First-principles data

Calculations on CoPt7 [Fm-3m] (spins alternating (001) planes) with PBEsol+SOC yield a density of states within about 0.4 eV of the Fermi energy of 1.393 states/eV per atom, a largest atomic spin magnetic moment of 1.989 Bohr magnetons and a maximum absolute m_orb over all atomic sites of 0.056 Bohr magnetons.
Calculations on CdAs2 [I4122] (under biaxial strain of +2% in the (110) plane, other dimensions fixed) with LDA (remark: doubtful: the gap is so narrow that the bands may be crossed or inverted) yield a calculated lowest direct bandgap of 0.749 eV.
With evGW0@r²SCAN, we obtain for MnGe2O5 [P-1] (remark: not the ground state) a calculated energy gap of 3.48 eV.
Calculations on TaW5Cr [Fmm2] with PBEsol (remark: without LO-TO splitting) yield a maximum zone-center phonon frequency (no LO-TO splitting) of 296 cm^-1.
With PBEsol, we obtain for CrPt3 [P63/mmc] (parallel spins) an a-axis length of 5.453 Å, a lattice constant c of 4.461 Å, a density of 18.42 g/cm³ and a mean distance to the closest neighbouring atom of 2.707 Å.
With PBEsol, we obtain for a sheet of ZnBr2 an average in-plane Young's modulus of the sheet of 35.27 N/m.
With SevenNet-0 (machine-learned potential), we obtain for SrZn2F6 [C2/m] a G_Hill of 20.74 GPa, a modulus of elasticity (Hill average) of 55.61 GPa, a Poisson's ratio (Voigt–Reuss–Hill average) of 0.341, a vL (polycrystal) of 4.637 km s⁻¹, a S-wave velocity of the polycrystalline material of 2.278 km s⁻¹ and a Debye temperature derived from elastic moduli of 306.5 K.
Calculations on Be2STe [Pmc21] with PBEsol yield a density of 4.112 g/cm³, a mean distance to the closest neighbouring atom of 2.192 Å, an a-axis length of 3.698 Å, a cell length b of 6.385 Å, a lattice constant c of 6.079 Å and a ⟨d⟩ from the Be site to its 4 NNs of 2.274 Å.